## otherwise H-covered Si(001)-2×1, reaction GeH3C4H9(g) → GeH2C4H9* + H* (dissociative adsorption) at the two atoms of one dimer (bare Si and bare Si), 2.36 nm² cell
rev-vdW-DF2//r²SCAN+rVV10 results
remark: r2SCAN+rVV10 missed its lab check on barriers
activation barrier (from the adsorbed state): 0.28 eV
transition-state energy (relative to the separated reactants): -0.37 eV
reverse barrier: 2.15 eV
overall barrier (largest rise from any state to a later one): 0.28 eV

## methyl-functionalized amorphous SiO2 (model of SiOCH) with 2.8 Si-CH3/nm² and 1.4 OH/nm², reaction O-H* + SiMe2Cl2 → O-SiMe2Cl* + HCl (SiMe2Cl2 = dichlorodimethylsilane), A = 1.45 nm² per cell
HSE06-D3(BJ)//r²SCAN+rVV10 results
remark: r2SCAN+rVV10 missed its lab check on barriers; one patch of a glass that a learned potential made; the slab may have a lower form
activation barrier (from the adsorbed state): 1.16 eV
transition-state energy (relative to the separated reactants): 0.44 eV